DFT results

| Crystal | System | Method | Remark | IR band intensity per simulation cell (electric field along the surface normal) [km/mol] |
|---|---|---|---|---|
| alpha-cristobalite SiO2 (101) surface carrying 4.9 × 10¹⁴ single silanols/cm² | band of the bend of OH bonded to Hf and Si (one mode per cell) at the reacting site after the step Ge-O-H* + HfCl4 → Ge-O-HfCl3* + HCl (earlier: GeCl4 binds at O-H and loses Cl as HCl, then H2O replaces the grafted group's Cl with OH, releasing HCl (three times)), 1.6 nm² cell | DFT (PBEsol) | not checked against measurements; the product may have lower forms | 96 |
| amorphous Si3N4 with 4.3 NH2 and 4.3 NH per nm² | band of the antisymmetric N-H stretch of hydrogen-bonded NH2 bonded to Si (one mode per cell) at the reacting site before the step N-H* + SiMe3(NMe2) → N-SiMe3* + HNMe2, 1.2 nm² cell | r2SCAN+rVV10 | not checked against measurements; one small patch, and a learned potential made the glass | 1.1 |